With r2SCAN on HSE06 geometries, we obtain for the O_i–Ti_Hf pair in o-HfO2 in Pca21 (charge -1, spin 1/2, about C1 symmetry, nucleus: O with 1 O at 2.02 Å and 3 Hf at 2.06 to 2.35 Å, part of the defect and with the most spin) (remark: this charge is never the stable one; the electron may be partly the host's own) a ¹⁷O quadrupole coupling constant of -7.10 MHz and a net spin within the atom's Voronoi cell of 0.509 electrons.